Simulation summary

Mo2Se3Te (space group P3m1, no. 156), uniaxial [11-20] strain of -0.5% by PBE+D3(BJ) => mean transverse strain 0.095 %